HfCd (space group P4/nmm) by r2SCAN meta-GGA => calculated band gap with spin-orbit coupling 0.00 eV